First-principles data

Formula & Symmetry & Method & Remark & Enthalpy of mixing ΔH_mix from the I41/a end members YNbO4 and YVO4 [meV/atom] \\
\hline
Y2NbVO8 & I-4 & DFT (r2SCAN) & doubtful: the cell and its end members may not have kept one structure & 6.201 \\